Formula, Case, Theory, Remark, Result
polar orthorhombic (Pca21) ZrO2 with Lu on 3.12% of the cation sites and Nb on 3.12% of the cation sites, "stress-free, one quasi-random Zr30LuNbO64 cell, single domain, axis 1 the long one and 3 along the polarization as counted from fluorite", DFT (r2SCAN), not checked against measurements, elastic constant C11 343 GPa; elastic constant C22 382 GPa; elastic constant C33 375 GPa; elastic constant C23 124 GPa; elastic constant C13 99 GPa; elastic constant C12 130 GPa
amorphous 2:1:2 indium-gallium-zinc oxide, "O atom (bonded to 1 In, 1 Ga and 1 Zn; 3.04 Å from the defect) at an O vacancy holding one H (charge +1; as H on metal; the missing O was bonded to 2 In, 1 Ga and 1 Zn; nearest metals Zn at 1.9 Å, In at 2.2 Å, Ga at 2.4 Å, In at 2.6 Å and Zn at 3.1 Å)", LAK on r²SCAN geometries, "such values missed their lab check; a learned potential made the glass; the sign means little, as η is near 1", nuclear quadrupole coupling constant C_Q of ¹⁷O 3.92 MHz
InGaZnO₄ in the amorphous state, "Zn atom (bonded to 4 O at 1.97 to 2.00 Å), quenched structure 2, no defects", HSE06 on r²SCAN geometries, "such values missed their lab check; a learned potential made the glass; the sign means little, as η is near 1", zinc-67 quadrupolar coupling C_Q -9.3 MHz
gas-phase dissociation TiF4(PMe3) → TiF3(PMe3) + F, -, B2GP-PLYP-D3(BJ)//ωB97X-D3(BJ), not checked against measurements, bond dissociation energy (BDE) at 0 K 5.33 eV
amorphous 5:1:6 indium-gallium-zinc oxide, "O atom (bonded to 4 Zn; 1.83 Å from the defect) at an O vacancy (charge +2; the missing O was bonded to 1 In and 3 Zn; nearest metals Zn at 1.8 Å, Zn at 2.4 Å, Zn at 2.5 Å, Zn at 2.9 Å and In at 3.2 Å)", DFT (r2SCAN), such values missed their lab check; a learned potential made the glass, nuclear quadrupole coupling constant C_Q of ¹⁷O -3.82 MHz; EFG asymmetry parameter η 0.53
Ni/Si-terminated NiSi(111) with adsorbed CNH, -, rev-vdW-DF2, -, adsorbate net charge from Bader charge analysis -2.14 e; adsorption-induced work function shift Δφ for a surface area of 1.16 nm² per adsorbate -0.28 eV; highest harmonic wavenumber of the adsorbate 3445 cm-1
rearranged form of amorphous Si3N4 with NH2 and NH, "one impact of a neutral 15 eV Ar atom, incident along the normal, aimed at a point 0.1 Å from the highest Si atom, on a line that passes 0.60 Å from H 0.7 Å above the top and 0.66 Å from N at the top, slab at 0 K, depths below the host's highest atom, negative above it", r²SCAN molecular dynamics, "the total energy wasn't well conserved; one trajectory, not a mean; a learned potential made the glass", slab KE at t = 228.3 fs 4.92 eV
single Au atom on freestanding graphene containing a C monovacancy at 2% biaxial tension, -, RPBE on r²SCAN+rVV10 geometries, not checked against measurements; leaving the opening costs more, trans-sheet penetration energy barrier measured from the as-landed position 2.27 eV
amorphous 2:2:1 indium-gallium-zinc oxide, "In atom (bonded to 5 O; 2.73 Å from the defect) at interstitial H (charge +1; as a hydroxyl; nearest metals Zn at 2.5 Å, Zn at 2.6 Å, Ga at 2.7 Å, In at 2.7 Å and In at 2.9 Å)", HSE06 on r²SCAN geometries, "such values missed their lab check, which had only other elements; a learned potential made the glass", ¹¹⁵In quadrupole coupling C_Q (eQV_zz/h) 233 MHz
fluorite calcium fluoride, H interstitial (Hᵢ), r²SCAN with HSE06 band edges, -, zero-phonon transition energy for hole capture by the q = -1 defect 5.74 eV; structural relaxation energy after a defect of charge -1 captures a hole 2.11 eV; mean energy of the phonons coupled to hole capture by a centre of charge -1 46 meV; Huang–Rhys factor (lower bound) for hole capture in the -1 charge state 45.9; classical barrier for nonradiative hole capture in charge state -1 1.57 eV; FWHM at 300 K of the luminescence from hole capture by a centre of charge -1 0.87 eV
amorphous SiO2 with 4.1 OH per nm², "reaction O-H* + SiH2I2 → O-SiHI2* + H2 (first ligand exchange), 1.45 nm² cell", r²SCAN+rVV10, one patch of a glass that a learned potential made; charges from the smooth valence density, atoms-in-molecules (Bader) charge on the reacting silicon in the activated complex 2.51 e
gaseous Ir(CO)4, name: tetracarbonyliridium, ωB97M-V//ωB97X-D3(BJ), -, energy change on structural relaxation of the cation after vertical ionization -0.60 eV; ΔE for anion relaxation from the neutral equilibrium structure -0.82 eV